Calculated properties

Compound & Symmetry & System & Method & Remark & Result \\
\hline
W(110) slab with a p(2×1) array of O adatoms in threefold-coordinated hollows (½ monolayer) & - & surface W atom (bonded to 2 O and 10 W, and to O of the adsorbate; 1.1 Å below the adsorbate-free surface's top heavy atom) beside the adsorbed product of the step H2O → OH* + H* (H2O dissociates at a bond to H), adsorbate coverage of 0.88 per nm² & r2SCAN ΔSCF on r2SCAN+rVV10 geometries & its lab check passed, but had no case like this; the product may have lower forms & W 4f7/2 core-level binding energy relative to E$_F$ (calibrated against one experimental peak) 31.94 eV; W 4f7/2 binding energy shift relative to the substrate peak 0.55 eV; initial-state part of BE(W 4f7/2) − BE(substrate W 4f7/2) 0.68 eV; W 4f7/2 XPS shift due to final-state effects, measured from the substrate's own peak -0.13 eV \\
isolated In atom on suspended defect-free graphene, strained 2% biaxially in tension & - & where the atom settles on the sheet & r2SCAN+rVV10 & the spin state depends on the k-mesh & μ_In (Hirshfeld) 0.00 μ_B; total spin moment of the cell 0.0 μ_B \\
bare monoclinic HfO2(001) & - & Hf atom (bonded to 3 N and 5 C, and to 2 O of the surface) of intact adsorbed HfCp(NMe2)3, coverage 0.95 per nm² & r2SCAN on r2SCAN+rVV10 geometries & the surface is metastable, as it has a lower form; partly dissociated, with a bond stretched by over 18%; a bond of the surface opens & net Bader charge of the hafnium atom in the ground state 2.41 e; Q$_{Bader}$ of Hf (final state, incl. core-hole charge) 2.36 e; screening electrons gained by the adsorbate with the core hole (Bader count, which overstates charge transfer) 0.28 \\
hydroxylated monoclinic ZrO2(-111), with 4.5 bridging OH per nm² & - & C atom (bonded to 3 H and C) of intact adsorbed RuCpEt(CO)2, coverage 0.75 per nm² & r2SCAN+rVV10 & - & shortest C–H bond length 1.09 Å; largest bond length d(C–H) 1.10 Å; C–C bond length 1.52 Å; Δz above the uppermost heavy atom of the adsorbate-free surface 3.4 Å \\
intermetallic Ru$_2$Al$_3$ & I4/mmm & Sn diffusing by the vacancy mechanism, substitutional on the Al site, paired with V_Al & optB86b-vdW on r2SCAN geometries & the same calculation in r2SCAN missed its lab check; an upper bound & activation energy for diffusion with a frozen-in vacancy concentration 1.07 eV \\
CH$_3$CHI adsorbed on Rh(111) with an I precoverage of 5.0 nm⁻² & - & surface cell area 1.01 nm² & r2SCAN+rVV10//rev-vdW-DF2 & the same calculation in rev-vdW-DF2 missed its lab check on clean surfaces; the slab's lower magnetic state isn't used & formation energy (gas-phase references: CH$_4$, HI, H$_2$) 1.33 eV \\
In3AlAs4 & P-43m & interstitial Ar, an ordered alloy & hybrid DFT (HSE06) & - & Ar–In nearest-neighbour bond length for charge +2 2.82 Å; Ar–As nearest-neighbour bond length for charge 0 2.85 Å \\
niobium nitride (Nb$_4$N$_3$) & I4/mmm & Ir diffusing by the vacancy mechanism, substitutional on the Nb site, paired with V_Nb & RPBE on r2SCAN geometries & the same calculation in r2SCAN missed its lab check & activation energy for diffusion with a frozen-in vacancy concentration 2.91 eV \\
single Ca interstitial in borosilicate glass containing four B per 15 Si atoms & - & averaged over the lowest-energy site in each cell & DFT (r2SCAN) & not checked against measurements; the glass is a bond-switching model & transition level ε(0/2+) measured from the VBM 3.55 eV \\
nickel (Ni) & Fm-3m & freestanding 0.69-nm-thick (100)-oriented thin film, decomposed using atomic-sphere projections, conduction along [011] at 300 K, film of 4 atomic planes & DFT (PBEsol) & - & fraction of the ballistic conductance carried by layer 1 from the top 27.2 %; fraction of the ballistic conductance carried by layer 2 from the top 22.8 % \\
reaction Ti(CH3)2(Cp)* → Ti(CH3)2* + (Cp)* on Si-terminated TiSi(210) (axes b < c < a) & - & - & r2SCAN+rVV10//rev-vdW-DF2 & the same calculation in rev-vdW-DF2 missed its lab check; DFT didn't follow the whole path & barrier height from the adsorbed reactant to the transition state 1.36 eV \\
the reaction [CH3][N]1[Si]2[N]([CH3])[C]12[CH3]* → cyclo[C(CH3)(NCH3)N(CH3)Si]* on Ni/Si-terminated NiSi(010) (axes b < a < c) & - & - & harmonic transition-state theory on r2SCAN+rVV10//rev-vdW-DF2 & the same calculation in rev-vdW-DF2 missed its lab check on barriers; a bond is so stretched that an adsorbate may be little more than its pieces; further bonds break past the saddle & common logarithm of the rate constant of the back reaction in s⁻¹ at 300 °C 12.9 \\